Computed values

Rh2CuAl3 [P4/mmm] by optB88-vdW => average DOS within approximately ±0.2 eV of the Fermi level 0.242 states/eV per atom
Al4 Cu1 Ir2 Ni1 [C222] by DFT-HSE06 => average DOS within approximately ±0.2 eV of the Fermi level 0.244 states/eV per atom, Voigt–Reuss–Hill shear modulus 101.6 GPa, E_Hill 259.6 GPa, ν_VRH 0.278, isotropic aggregate VP 5.825 km s⁻¹, transverse sound velocity vt of the polycrystalline aggregate 3.230 km s⁻¹